Computed values

Cu5Si [R32, No. 155], with the lattice vectors of Cu5Ge
functional: DFT-r2SCAN
lowest optical-branch frequency at the BZ center (negative for an imaginary mode): 95.88 cm⁻¹

Ta2VCo2Cu [C2/m, No. 12]
functional: HSEsol
lowest optical-branch frequency at the BZ center (negative for an imaginary mode): 74.68 cm⁻¹

Mg2Cd3SSe4 [Imm2, No. 44]
functional: DFT-r2SCAN
lowest optical-branch frequency at the BZ center (negative for an imaginary mode): 36.16 cm⁻¹
average ε_∞: 5.241
long-wavelength refractive index n_∞ averaged over polarisation directions: 2.289

B4CO4 [I-4, No. 82]
functional: DFT-HSE06
lowest optical-branch frequency at the BZ center (negative for an imaginary mode): 494.6 cm⁻¹